Computed values

## clean TiN(100), C atom (bonded to 2 H, and to N and Ti of the surface) of intact adsorbed CH2, coverage 0.86 per nm²
PBEsol ΔSCF on r2SCAN+rVV10 geometries results
remark: not checked against measurements
C 1s BE shift from C with 4 bonded H neighbors in CH$_4$ vapor (WF of the adsorbate-free surface added): -3.12 eV

## Pb on Mo's site in free-standing monolayer 2H-MoS2
r2SCAN+rVV10 results
equilibrium charge state at midgap: 0.00 e